Calculated properties

| formula | space group | system | theory | remark | result |
|---|---|---|---|---|---|
| YbH2O2Cl | P21/m | Hf substituting for Yb, 8.33% Hf | PBEsol | - | density of states within about 0.4 eV of the Fermi energy 2.490 states/eV per atom |
| TaNbWVS8 | Pmm2 | - | LDA | - | density of states within about 0.4 eV of the Fermi energy 0.609 states/eV per atom; largest atomic spin magnetic moment 0.000 μB |
| Ti6Ru4CuRh | I4/mmm | - | optB88-vdW | - | density of states within about 0.4 eV of the Fermi energy 0.636 states/eV per atom |
| IrAl6Si2 | P31m | Ru substituting for Ir, 1 in 6 | LDA | doubtful | density of states within about 0.4 eV of the Fermi energy 0.269 states/eV per atom |